DFT-PBEsol predicts that magnesium chromate (I41/amd) has a softest optical mode frequency at q = 0 (negative if unstable) of 68.19 1/cm, a mean electronic dielectric constant ε_∞ of 4.190 and an orientationally averaged refractive index in the long-wavelength limit of 2.047.
DFT-PBEsol gives TiSi2O6 (C2) a softest optical mode frequency at q = 0 (negative if unstable) of 75.12 1/cm, a mean electronic dielectric constant ε_∞ of 2.885 and an orientationally averaged refractive index in the long-wavelength limit of 1.699.
PET-OMAD-S (machine-learned potential) gives WO3 (Pm-3m) (-1.5% uniaxial strain along [110], other dimensions held) a softest optical mode frequency at q = 0 (negative if unstable) of -211.0 1/cm.
DFT (LDA) predicts that SiGe (Ama2) (-0.8% uniaxial strain along [100]) has a softest optical mode frequency at q = 0 (negative if unstable) of 71.48 1/cm.
DFT-PBEsol predicts that Y2TaNbO8 (C2) (-0.75% uniaxial strain along [001]) has a softest optical mode frequency at q = 0 (negative if unstable) of 125.7 1/cm.
PET-OMAD-S (machine-learned potential) gives tetragonal zirconia (+1.2% (001) biaxial strain) a softest optical mode frequency at q = 0 (negative if unstable) of 98.80 1/cm.
DFT-PBEsol gives B2 ruthenium aluminide (Pm-3m) (-1.5% (111) biaxial strain) a softest optical mode frequency at q = 0 (negative if unstable) of 312.3 1/cm.
MACE-MPA-0 (machine-learned potential) predicts that aluminum phosphate (I-4) (-0.75% (001) biaxial strain) has a softest optical mode frequency at q = 0 (negative if unstable) of 112.1 1/cm.